Computed values

Compound  Space group  System  Theory  Remark  Result
reaction Ti(N(CH3)2)2(Cp)* → Ti(N(CH3)2)(Cp)* + N(CH3)2* on Al-terminated Al3Ti(110)  -  -  harmonic transition-state theory on RPBE//rev-vdW-DF2  -  log₁₀ of the forward rate constant k_f (s⁻¹) at 200 °C 9.3; log₁₀ of the forward rate constant k_f (s⁻¹) at 300 °C 10.0; log₁₀ of the forward rate constant k_f (s⁻¹) at 400 °C 10.5; log₁₀(k_−1/s⁻¹), reverse step, per site with θ = 1 for each reacting adsorbate, T = 300 °C 3.1
β-Si3N4(0001) with 6.0 × 10¹⁴ cm⁻² OH and 6.0 × 10¹⁴ cm⁻² NH  -  Mo(CO)6 adsorbed, at a gas pressure of 10 Pa, in a 1.50 nm² simulation cell  transition-state theory on ωB97M-V//r²SCAN+rVV10  not checked against measurements; the slab has a lower form  log10 of the equilibrium fractional coverage of the molecular (non-dissociated) precursor state at 250 °C, ignoring its reactions -7.3
Si dangling bond (backed by two N and one O) with added H near the interface of Si4O5N2 on Si(001)  -  z = 4.1 Å into amorphous Si4O5N2, with z = 0 at interface 1  r²SCAN  one site in one model; a lower structure may be missing; not checked against measurements  binding energy (positive if bound) relative to interstitial H 4.3 Å into the amorphous Si4O5N2 (Fermi level at the VBM of Si) 1.59 eV; binding energy (positive if bound) relative to interstitial H 4.3 Å into the amorphous Si4O5N2 (Fermi level at mid-gap of Si) 1.89 eV; binding energy (positive if bound) relative to interstitial H 4.3 Å into the amorphous Si4O5N2 (Fermi level at the CBM of Si) 1.51 eV
Rh2Si-terminated MnP-type RhSi(101) / 2.6 O atoms per nm² / Rh2Si-terminated MnP-type RhSi(101) junction  -  bottom-to-top order, close-packed directions parallel, both leads aligned  LAK + Landauer transport  the same calculation in r2SCAN missed its lab check on sharp joins of pure metals; an idealized interface; may not be converged; sensitive to the cell, as the crystal has few channels; a lower structure may exist  Sharvin-corrected specific resistance 12.3 fΩ m²; mean electron reflectivity 68.9 %; Landauer conductance per unit area 0.05615 ×10¹⁵ S/m²
Al2O3(0001) (α phase, clean surface)  -  ordered monolayer of C6H6O (R-OH → RO* + H*, R = phenyl, H* on a surface anion)  optB88-vdW on rev-vdW-DF2 geometries  this kind of calculation missed its lab check  surface density that minimises the energy per adsorbed molecule (2.56, 3.41 and 5.11 compared) 2.56 molecules/nm²
Ag  Fm-3m  jump of one solute Zn atom into a neighboring Ag vacancy, 2.9 Å jump with fractional vector 0, 0.5, 0.5  GGA-PBEsol  not checked against measurements  migration barrier 0.45 eV
Co (0001), bare  -  reaction HfCp(OMe)3 → Hf(OMe)3* + C5H5* (HfCp(OMe)3 = (cyclopentadienyl)trimethoxohafnium), at a gas pressure of 10 Pa, in a 0.84 nm² simulation cell  transition-state theory on optB88-vdW//r²SCAN+rVV10  r2SCAN+rVV10 missed its lab check on sticking probabilities; crowded by its periodic images; the product can fall back, so it assumes a further step that takes 1 s; the saddle covers only part of the step; the saddle may be that of another motion; with estimated vibrations  log10 of the site-normalised net rate (s⁻¹) at 150 °C, parallel reactions not considered 4.1; log10 of the site-normalised net rate (s⁻¹) at 250 °C, parallel reactions not considered 4.1; log10 of the site-normalised net rate (s⁻¹) at 350 °C, parallel reactions not considered 2.2; log10 of the site-normalised net rate (s⁻¹) at 450 °C, parallel reactions not considered -0.5
gaseous HfI(NMe2)3  -  name: tris(dimethylamido)iodohafnium  ωB97M-V//ωB97X-D3(BJ)  -  energy of the optimised cation relative to the vertically ionised molecule -0.63 eV
polar Pca2₁ ZrO2 with cation-site Sc and anion-site F fractions of 3.12% and 1.56% respectively  -  σ = 0, Zr31ScO63F SQS (one configuration), monodomain, direction 1 = longest axis, direction 3 = +P defined from the fluorite structure  HSE  not checked against measurements  piezoelectric tensor component d33 -1.5 pm/V; piezoelectric tensor component d31 -4.3 pm/V; piezoelectric tensor component d32 -2.5 pm/V; piezoelectric tensor component d15 -4.1 pm/V; piezoelectric tensor component d24 6.9 pm/V; film piezoelectric modulus d33,f under substrate clamping, along c -3.41 pm/V
gas-phase GeF(NH2)2⁺ production via e⁻ + GeF(NH2)3 → GeF(NH2)2⁺ + NH2 + 2e⁻  -  -  ωB97M-V//ωB97X-D3(BJ)  not checked against measurements  thermochemical threshold at 0 K 10.87 eV
inner-sphere complexation of [CoCl(H2O)5]²⁺ with Cl⁻ in water to give [CoCl2(H2O)4]⁺ and H2O  -  -  ωB97M-V/SMD//B3LYP-D4 with 12 explicit outer waters  this method missed its lab check; the method's mean absolute error on like measurements is 1.8 log units  binding constant expressed as log10 K at 25 °C -0.6; standard molar Gibbs energy of reaction at 25 °C 3.7 kJ/mol
molybdenum disilicide  I4/mmm  freestanding 0.78 nm (001) film, 6 atomic layers thick, terminated on each side by Si 1.29 Å above the next Mo plane before relaxation, ordered top-side N adsorption at 9.7×10¹⁴ atoms/cm², [010] transport at 300 K  RPBE on rescaled r²SCAN geometries  not checked against measurements  ballistic conductance per width G/W at -0.2 eV relative to the Fermi level 2.57 G₀/nm; ballistic conductance per width G/W at -0.1 eV relative to the Fermi level 3.85 G₀/nm; ballistic conductance per width G/W at +0.1 eV relative to the Fermi level 6.17 G₀/nm; ballistic conductance per width G/W at +0.2 eV relative to the Fermi level 5.97 G₀/nm
a-HfO2 (6.7 OH/nm²)  -  band of the O-H stretch of hydrogen-bonded OH bonded to Hf (one mode per cell), in-plane cell area of 1.2 nm²  GGA-PBEsol  one small patch, and a learned potential made the glass  mean bond distance of the stretching bonds 0.984 Å
fluorinated (110) surface of rutile SnO2 bearing 9.3 F atoms per nm²  -  reaction Sn* + 4 F* + 3 H2(g) → Sn vacancy + SnH3F(g) + 3 HF(g) at a top Sn atom (originally bonded to 5 O and 1 F), surface area of 1.29 nm² per cell  RPBE//r²SCAN+rVV10  r2SCAN+rVV10 missed its lab check on which materials etch; sensitive to the slab's thickness  overall reaction energy, normalised to the number of atoms removed 3.48 eV
bare Cu(110)  -  aniline adsorbed, 1.08 nm² cell  r²SCAN+rVV10  -  E_ads of the molecule (negative = bound) -1.70 eV
amorphous indium gallium oxide with an atomic In:Ga ratio of 1:5  -  metal with the most spin at an O vacancy (charge +1)  HSE06 on r²SCAN geometries  not checked against measurements; a learned potential made the glass; this method's Ga and In couplings were 30 to 70% too small in two measured radicals; the isotropic part lacks core polarization; such forms are almost never the stable ones; some sites may ionize in a larger cell  isotropic ¹¹⁵In hyperfine coupling (mean over 4 sites where that is In) 3176 MHz; ¹¹⁵In isotropic hyperfine parameter a_iso (lower end of the range over 4 sites where that metal is In) 2086 MHz; isotropic ¹¹⁵In HFCC (maximum over 4 sites with In as that atom) 4164 MHz; scatter (1σ) of the isotropic ¹¹⁵In hyperfine coupling (over 4 sites where that is In) 850 MHz